{"formula": "hexagonal Ru2Si (ruthenium silicide)", "sg": "P-62m", "xc": "LDA", "density of states within about 0.2 eV of the Fermi level [states/eV per atom]": 1.245}
{"formula": "Heusler NbCo2Al", "sg": "Fm-3m", "xc": "PBEsol+SOC", "magnetic moment [μB/atom]": 0.50, "experiment": "saturation moment per atom 0.338 μB (L2_1)"}
{"formula": "monoclinic Cd6S2Se3Te", "sg": "Pm", "case": "-1.6% uniaxial strain along [001]", "xc": "GGA-PBEsol", "calculated band gap [eV]": 0.37}
{"formula": "W", "sg": "Im-3m", "xc": "N12", "density of states within about 0.4 eV of the Fermi level [states/eV per atom]": 0.490, "highest zone-centre vibration of the computed cell [cm⁻¹]": 176.7}
{"formula": "W2SSe2Te", "sg": "P3m1", "case": "+0.8% biaxial strain in the (0001) plane", "xc": "SevenNet-0+D3(BJ) (machine-learned potential)", "volume [Å³/atom]": 20.7}
{"formula": "monoclinic intermetallic Fe2Co3Mn4", "sg": "C2/m", "xc": "GGA-PBEsol", "remark": "doubtful", "formation energy [eV/atom]": 0.00}
{"formula": "orthorhombic Ga4Al4P5As3", "sg": "Pmm2", "case": "at 8 GPa", "xc": "mBJ", "remark": "doubtful", "extinction coefficient at 193 nm": 2.938}
{"formula": "tetragonal intermetallic MnPtRh2", "sg": "P4/mmm", "case": "at 2.5 GPa", "xc": "GGA-PBEsol", "calculated band gap [eV]": 0.00}
{"formula": "RuOCl2", "sg": "Immm", "xc": "r2SCAN+D3(BJ)", "density of states within about 0.2 eV of the Fermi level [states/eV per atom]": 0.241, "mean Fermi velocity [10⁵ m/s]": 7.313}
{"formula": "triclinic Cs2AlGaC4O12", "sg": "P-1", "case": "-2% uniaxial strain along [100]", "xc": "HSE", "onset of strong absorption (10 per μm) [eV]": 7.154, "reflectance at 589 nm [%]": 5.576, "refractive index at 589 nm": 1.618, "extinction coefficient at 589 nm": 0.000, "refractive index at 193 nm": 1.846, "extinction coefficient at 193 nm": 0.006}
{"formula": "orthorhombic intermetallic MnFe4Ni3", "sg": "Pmm2", "xc": "GGA-PBEsol", "remark": "doubtful", "magnetic moment [μB/atom]": 1.05}
{"formula": "double perovskite barium zinc tungstate", "case": "on the lattice of Sr2ZnWO6", "xc": "r²SCAN", "remark": "doubtful", "hole mass (harmonic mean over directions) [m_e]": 0.764}
{"formula": "trigonal Sr2CoZnO2Se2", "sg": "P3m1", "xc": "MACE-MPA-0 (machine-learned potential)", "bulk modulus [GPa]": 53}
{"formula": "monoclinic Ta2WTe3S3", "sg": "Cm", "xc": "LDA", "remark": "doubtful: it includes the strain energy of another functional's geometry", "formation energy [eV/atom]": -0.67}
{"formula": "Sn2BeCd3Se6", "sg": "P3m1", "xc": "PET-MAD-S 1.6 (machine-learned potential)", "lowest optical phonon at the zone centre (negative if imaginary) [cm⁻¹]": -31.55}
{"formula": "pseudobrookite-type aluminum titanate", "case": "+1.2% biaxial strain in the (001) plane", "xc": "HSE", "calculated smallest direct gap [eV]": 4.901}
{"formula": "orthorhombic BeAg2GeSe4", "sg": "Ama2", "xc": "HSE12s", "calculated band gap [eV]": 0.00}
{"formula": "tetragonal CrZr2NbN4 (chromium zirconium niobium nitride)", "sg": "I-4m2", "case": "spins ferromagnetic", "xc": "HSE", "calculated band gap [eV]": 0.00}
{"formula": "hexagonal HfTe (hafnium telluride)", "sg": "P63/mmc", "xc": "OFR2", "density of states within about 0.2 eV of the Fermi level [states/eV per atom]": 0.322}
{"formula": "triclinic tetrathiafulvalene (C6H4S4)", "case": "at 0.5 GPa", "xc": "LDA", "calculated band gap [eV]": 1.58}
{"formula": "monoclinic Ge2ZrSnO6", "sg": "Pm", "xc": "MS1", "electron effective mass [m_e]": 1.33}
{"formula": "Ni2Mo3O8", "sg": "P63mc", "case": "+2% biaxial strain in the (0001) plane, other dimensions held", "xc": "HSE", "remark": "doubtful: a label or description may not fit the structure that was computed", "magnetic moment [μB/atom]": 0.31}
{"formula": "NiAs-type magnesium telluride", "case": "+0.5% uniaxial strain along [1-100]", "xc": "GLLB-SC", "calculated smallest direct gap [eV]": 3.461, "experiment": "unstrained MgTe (zincblende, F-43m): band gap 3.4 eV (direct, low temperature)"}
{"formula": "monoclinic intermetallic PtAuIn3", "sg": "P2/m", "xc": "r²SCAN", "formation energy [eV/atom]": -0.39}
{"formula": "rhombohedral InSbS2", "sg": "R3m", "case": "-0.75% biaxial strain in the (0001) plane", "xc": "HSE", "calculated smallest direct gap [eV]": 0.877, "hole mass (harmonic mean over directions) [m_e]": 0.521}
{"formula": "tetragonal intermetallic MgNi2Al", "sg": "P4/mmm", "xc": "MACE-MPA-0 (machine-learned potential)", "formation energy [eV/atom]": -0.43}
{"formula": "Hf6PtAl2", "sg": "P-62m", "case": "+0.8% uniaxial strain along [1-100]", "xc": "MVS", "calculated band gap [eV]": 0.00}
{"formula": "rhombohedral COS (carbonyl sulfide)", "sg": "R3m", "case": "-1% biaxial strain in the (10-10) plane", "xc": "rVV10", "volume [Å³/atom]": 19.9}
{"formula": "trigonal intermetallic PdAg2CuIn2", "sg": "P3m1", "case": "on the lattice of NiAg2CuIn2", "xc": "LDA", "density of states within about 0.2 eV of the Fermi level [states/eV per atom]": 0.250}
{"formula": "Zr6IrBiSb", "sg": "P-62m", "xc": "PET-OMat-S (machine-learned potential)", "shear modulus (Hill average) [GPa]": 48.50, "Young's modulus (Hill average) [GPa]": 126.6, "highest zone-centre vibration of the computed cell [cm⁻¹]": 218.2, "energy relative to the P-6 order [meV/atom]": 0.565, "Poisson's ratio (Hill average)": 0.305, "longitudinal speed of sound in a polycrystal [km/s]": 4.434}
{"formula": "tetragonal Sr2TeSe2", "sg": "I4/mmm", "xc": "HSE", "volume [Å³/atom]": 31.1}
{"formula": "trigonal intermetallic CoAgSn2", "sg": "P-3m1", "xc": "vdW-DF", "remark": "without LO-TO splitting", "highest zone-center phonon [cm-1]": 181}